cubic platinum dialuminide (PtAl₂) (space group Fm-3m, #225), calcium diffusion via vacancies, on Al's site, paired with a vacancy of Al by optB86b-vdW on r2SCAN geometries (remark: not checked against measurements) → solute-vacancy binding energy (positive if they attract) 0.75 eV
bixbyite (Ia-3) Y₂O₃ with a hydroxylated (111) face carrying bridging OH at an areal density of 3.1 nm⁻², Mo atom (in ClMoO2; bonded to 2 O and Cl, and to 2 O of the surface) of reacted MoO2Cl2 (split into ClMoO2 (on O and Y) and Cl (on Y)), coverage 0.52 per nm² by r2SCAN ΔSCF on r2SCAN+rVV10 geometries (remark: its lab check passed, but had no case like this; its calibration, in a metal, may not carry over; other products may be lower; less sure, as electrons probably drifted into a level that the hole pulls down; functionals disagree widely; less sure for a transition metal in a compound) → core-level Mo 3d5/2 binding energy (from the vacuum level of the adsorbate-free surface, calibrated to one measured line) 236.03 eV
single zinc atom on the (110) face of rhodium by RPBE (remark: the same calculation in r2SCAN+rVV10 missed its lab check on barriers) → hopping diffusion barrier in the easiest direction 0.286 eV, hopping diffusion barrier in the second easiest direction 0.858 eV, barrier for exchange with a surface atom 0.801 eV
ZrSSe (S-Zr-Se from the bottom) on SnS₂ bilayer in AbC CbA stacking, sites lettered from the bottom, anions in capitals, strained to a common lattice by DFT (LDA) (remark: not checked against measurements) → energy relative to AbC AcB stacking 50.20 meV per unit cell, interlayer spacing between the facing atomic planes 3.447 Å, electrostatic potential step (vacuum above minus below) -174.1 mV
rutile titanium(IV) oxide, palladium atom occupying a titanium lattice site (Pd_{Ti}), charge 0, atom: O with 2 Ti at 1.94 to 1.97 Å and 1 Pd at 1.99 Å, 2.0 Å from the defect by DFT-r2SCAN → Bader charge of O (ground state) -1.03 e, change in the Bader charge of O (from the perfect crystal) 0.14 e
reaction Ti(N(CH3)2)3(Cp)* → Ti(N(CH3)2)3* + (Cp)* on Si-terminated C54-TiSi2(111) precovered with 8.8 Cl per nm², 1.82 nm² cell by harmonic transition-state theory on optB88-vdW//rev-vdW-DF2 (remark: the same calculation in rev-vdW-DF2 missed its lab check on clean surfaces' barriers; the surface itself rearranges; counts from the reactant's rearranged layer; may include a further rebuilding of the surface; a lower path may have been missed; may be too fast, as any rise to the separated fragments isn't counted) → log10 of the reaction probability per collision from the gas (300 °C, if the layer doesn't block it) -10.4
orthorhombic Hf0.5Zr0.5O2(100) on amorphous SiO2, Zr atom (bonded to 1 H at 2.05 Å and 6 O at 2.05 to 2.42 Å; bonded to the added H; 1.4 Å into the orthorhombic Hf0.5Zr0.5O2 from the interface) at an O vacancy with added H (charge +1; 0.4 Å into the orthorhombic Hf0.5Zr0.5O2 from the interface) in a stack by r2SCAN ΔSCF on HSE06 geometries (remark: atoms' shifts narrowly missed their lab check; one small model of the interface; the alloy is an ordered stand-in; includes a wider rearrangement of the stack) → core-level Zr 3d binding-energy shift (relative to the same atom without the defect) 0.29 eV
corundum (aluminum(III) oxide), complex formed by a fluorine atom occupying an oxygen lattice site and a chlorine atom occupying an oxygen lattice site (F_{O}–Cl_{O}), in its lowest form at each charge by DFT-r2SCAN (remark: the pair may not be bound; not checked against measurements) → lowest principal value of the elastic dipole (positive if it expands the crystal) (charge +2, Fermi level at the valence band top) 13.0 eV, middle principal value of the elastic dipole (positive if it expands the crystal) (charge +2, Fermi level at the valence band top) 18.8 eV, highest principal value of the elastic dipole (positive if it expands the crystal) (charge +2, Fermi level at the valence band top) 41.9 eV
a-InGaZnO (In:Ga:Zn = 2:1:1), O atom (bonded to 1 In, 1 Ga and 2 Zn; 2.85 Å from the defect) at an O vacancy holding one H (charge +1; as H on metal; the missing O was bonded to 3 In and 1 Zn; nearest metals In at 2.0 Å, Zn at 2.0 Å, In at 2.3 Å, In at 2.4 Å and Ga at 3.2 Å) by HSE06 on r2SCAN geometries (remark: such values missed their lab check; a learned potential made the glass) → quadrupole coupling C_Q of ¹⁷O 3.58 MHz
a-InGaZnO (In:Ga:Zn = 3:2:1), In atom (bonded to 5 O; 2.85 Å from the defect) at interstitial H (charge +1; as a hydroxyl; nearest metals In at 2.5 Å, Zn at 2.5 Å, Zn at 2.8 Å, In at 2.9 Å and In at 3.0 Å) by LAK on r2SCAN geometries (remark: such values missed their lab check, which had only other elements; a learned potential made the glass) → quadrupole coupling C_Q of ¹¹⁵In -323 MHz
rutile SnO2 (space group P42/mnm), Ni on Sn's site, charge -1, spin 3/2, about D2h symmetry, nucleus: O with 3 Sn at 2.06 to 2.07 Å, 4.65 Å from the atom with the most spin, mean of 2 alike by DD-PBE0 on HSE06 geometries (remark: the ground state is unsure) → isotropic ¹⁷O hyperfine coupling a -1.97 MHz, axial ¹⁷O hyperfine coupling b (A∥ = a + 2b) -0.55 MHz, quadrupole coupling eQVzz/h of ¹⁷O 6.65 MHz, net spin on the atom (in its Voronoi cell) 0.008 electrons
α-cristobalite SiO2(101) with 4.9 single silanols per nm², band of the O-H stretch of hydrogen-bonded OH bonded to Si (one mode per cell) at the reacting site before the step Al-O-H* + Hf(NMe2)4 → Al-O-Hf(NMe2)3* + HNMe2 (earlier: AlMe3 monomer binds at O-H and loses Me as CH4, then H2O replaces the grafted group's Me with OH, releasing CH4 (twice)), 1.6 nm² cell by rev-vdW-DF2 (remark: not checked against measurements) → infrared intensity (per cell, field normal to the surface) 260 km/mol
splitting of surface-bound HfNI₂ into surface-bound HfI₂ and one nitrogen adatom on the hafnium/nitrogen-terminated (100) face of HfN by rev-vdW-DF2 (remark: this method puts whole depositions too far uphill) → reaction energy (each species adsorbed separately) 2.57 eV
a-Al₂O₃ between two TaN(001) contacts (4.8 extra O/nm²), O atom (bonded to 3 Al at 1.80 to 1.82 Å; 5.2 Å from the defect's centre; 3.8 Å into the amorphous Al2O3 from the electrode's outer plane) at an O vacancy (2.0 Å into the amorphous Al2O3 from the electrode's outer plane) in a stack by PBEsol ΔSCF on r2SCAN geometries (remark: atoms' shifts narrowly missed their lab check; one small model of the interface; the stack has a lower, rebuilt form; includes a wider rearrangement of the stack; the oxide's binding energies are probably too high) → core-level O 1s binding energy (from the Fermi level, calibrated to one measured line) 532.44 eV
gaseous SnMe(NMe2)2, name: bis(dimethylamido)(methyl)tin by binary-encounter-Bethe (BEB) theory on G0W0 levels//ωB97X-D3(BJ) (remark: not checked against measurements) → electron energy at the peak of the ionization cross section 68 eV
a bilayer of α-In2Se3-type In2S3 (fourfold side up) on α-In2Se3-type In2S3 (fourfold side down) in AbBcA BaCcB stacking, under a vertical pressure of 8 GPa, sites lettered from the bottom, anions in capitals by optB86b-vdW (remark: not checked against measurements; a layer's own planes slip at some shifts, so it may keep its form only by symmetry) → valence band maximum relative to the vacuum above -4.991 eV, conduction band minimum relative to the vacuum above -4.556 eV
clean Cu(111), one impact of a neutral 75 eV Ar atom, incident along the normal, aimed at a point 0.1 Å from the middle of the widest gap between the top atoms, on a line that passes 1.36 Å from Cu at the top and 1.47 Å from Cu at the top, slab at 0 K, depths below the host's highest atom, negative above it by r2SCAN molecular dynamics (remark: one trajectory, not a mean) → kinetic energy of the slab (at 0.7 fs) 0.00 eV, kinetic energy of the slab (at 4.1 fs) 0.00 eV, kinetic energy of the slab (at 7.5 fs) 0.00 eV, kinetic energy of the slab (at 11 fs) 0.00 eV, kinetic energy of the slab (at 14.5 fs) 0.09 eV, kinetic energy of the slab (at 18.2 fs) 1.91 eV
interstitial hydrogen close to the interface between pseudomorphic Al₀.₂₅Ga₀.₇₅As and GaAs(001), 0.1 Å into the GaAs from interface 1, bonded to 1 As + 1 Ga at charge +1, bonded to 1 Ga at charge -1 by TASK (remark: one site in one model; a metastable level in HSE06; the same calculation in HSE06 missed its lab check) → transition level above valence band of GaAs (+1/0) 1.19 eV, transition level above valence band of GaAs (0/-1) 0.36 eV
Ta4N5 (space group I4/m), Rh migration by the interstitial mechanism by PBEsol on r2SCAN geometries (remark: not checked against measurements) → migration barrier (along [001]) 4.67 eV, upper bound on the migration barrier (in all three dimensions) 4.69 eV, solution energy at the highest saddle (against bulk Rh) 7.61 eV
HBr adsorbed on hydroxylated monoclinic ZrO2(001), with 7.5 bridging OH per nm², coverage 0.93 per nm², intact by RPBE-D3//r2SCAN+rVV10 (remark: not checked against measurements; at best metastable, as a reacted form is lower in r2SCAN+rVV10) → adsorption energy (negative if bound) -0.40 eV
wurtzite gallium mononitride (space group P6₃mc, #186), rhodium interstitial (Rhᵢ), charge +2, spin 1/2, about Cs symmetry, nucleus: Ga with 4 N at 1.82 to 2.07 Å and 1 Rh at 2.29 Å, 2.29 Å from the atom with the most spin by r2SCAN on HSE06 geometries → quadrupole coupling eQVzz/h of ⁶⁹Ga -66.7 MHz, net spin on the atom (in its Voronoi cell) -0.003 electrons
amorphous In-Ga-Zn oxide (In:Ga:Zn = 3:1:1), In atom (neighbours O at 2.08, 2.13, 2.13, 2.14 and 2.26 Å; nearest metal Zn at 3.15 Å; 5.05 Å from the defect) at an O vacancy holding one H (charge 0; as H on metal; the missing O was bonded to 2 In and 1 Zn; nearest metals In at 1.9 Å, Zn at 2.0 Å, In at 2.5 Å, Ga at 3.3 Å and In at 3.5 Å) by HSE06 on r2SCAN geometries (remark: not checked against measurements; a learned potential made the glass; it may ionize in a larger cell; this method's Ga and In couplings were 30 to 70% too small in two measured radicals; the isotropic part lacks core polarization; this form is never the stable one in HSE06) → isotropic ¹¹⁵In hyperfine coupling 92.0 MHz, principal ¹¹⁵In hyperfine value (smallest in size) 90.0 MHz, principal ¹¹⁵In hyperfine value (middle in size) 91.0 MHz, principal ¹¹⁵In hyperfine value (largest in size) 94.0 MHz
ZrO₂ in the tetragonal P42/nmc structure with Al replacing 6.25% of the cations and H replacing 3.12% of the anions, stress-free, one quasi-random Zr30Al2O62H2 cell by r2SCAN+rVV10 → volume per cation site 33.30 Å³
an As dangling bond (backed by two Ga and one As) with O in place of the As near the interface of Al2O3 on As-terminated GaAs(001), 1.2 Å into the GaAs from interface 2, the lower As-terminated (001) face of GaAs against Al2O3 by DFT-HSE06 (remark: one site in one model; the defect moves or rebonds away from this site; this method missed its lab check) → transition level above valence band of GaAs (+1/-1) 0.26 eV
otherwise H-covered Ge(110), band of the wag of BH2 bonded to Ge (one mode per cell) at the reacting site after the step BH3(g) → BH2* + H* (at two bonded surface atoms (bare Ge and bare Ge)), 1.4 nm² cell by rev-vdW-DF2 (remark: the product may have lower forms) → harmonic wavenumber 813 cm-1
Si(100)-(2×1)-H phase with all dimers doubly occupied as H–Si–Si–H, band of the symmetric N-C stretch of CH2 bonded to C and N (mixed with the antisymmetric Hf-N stretch of N bonded to two C and Hf; skeletal bend at N bonded to two C and Hf; the lower in wavenumber of 2 such; one mode per cell) at the reacting site after the step Si-H* + Hf(NEt2)4 → Si-Hf(NEt2)3* + HNEt2, 1.2 nm² cell by DFT-PBEsol (remark: not checked against measurements; the product may have lower forms) → infrared intensity (per cell, field normal to the surface) 1.3 km/mol
Ga-Zn-O in the amorphous phase (Ga:Zn at. ratio 1:1), Ga atom (bonded to 4 O; 3.86 Å from the defect) at an O vacancy (charge +2; the missing O was bonded to 1 Ga and 2 Zn; nearest metals Zn at 1.9 Å, Ga at 2.4 Å, Zn at 2.4 Å, Ga at 2.7 Å and Zn at 2.8 Å) by HSE06 on r2SCAN geometries (remark: such values missed their lab check; a learned potential made the glass) → quadrupole coupling C_Q of ⁷¹Ga 21.9 MHz
silicon-rich amorphous SiN:H network in which H makes up 13% of the atoms (Si₅₂N₅₆H₁₆ cell), one H2 molecule, at one cell's lowest site, centred 2.73 Å from the nearest atom of the undisturbed glass, closest contact H to H 2.65 Å, at rest by r2SCAN+rVV10 (remark: the glass is a bond-switching model) → harmonic wavenumber of the guest with the glass held still (highest mode) 4330 cm-1, harmonic wavenumber of the guest with the glass held still (2nd highest mode) 270 cm-1, harmonic wavenumber of the guest with the glass held still (3rd highest mode) 250 cm-1, harmonic wavenumber of the guest with the glass held still (4th highest mode) 200 cm-1, harmonic wavenumber of the guest with the glass held still (5th highest mode) 170 cm-1
InAs (space group F-43m), in uniaxial strain normal to (110), lateral lattice held by DFT-r2SCAN → volume change (at 18% tensile strain) 18.0 %, volume change (at 21% tensile strain) 21.0 %, volume change (at 24% tensile strain) 24.0 %, volume change (at 27% tensile strain) 27.0 %, volume change (at 30% tensile strain) 30.0 %
clean Ru(0001), band of the C-H stretch of CH bonded to two C and Ru (4 modes per cell) at the reacting site before the step C5H5* + H* → CpH (earlier: CpH dissociates at a bond to H), 1.0 nm² cell by DFT-PBEsol → mean length of the stretching bonds 1.094 Å
N substituting for O near the a-SiO₂/a-InGaZnO₄ interface, 1.1 Å into the amorphous InGaZnO4 from interface 2 by DFT-HSE06 (remark: one site in one model; one charge is only metastable; the glass itself may hold the carrier; includes a wider rearrangement of the stack; this method missed its lab check) → transition level above valence band of amorphous InGaZnO4 (+3/+2) -0.06 eV
4H-SiC(0001), with one OH on each top Si atom, recoil ejection of C from the surface, kick along the outward normal to the C atom, which has 4 C-Si bonds to the surface and lies 2.67 Å below the highest atom, 0.98 nm² cell at 0 K by DFT-r2SCAN (remark: not checked against measurements) → frozen-atom removal energy (to take neutral C far away with every atom frozen) 13.53 eV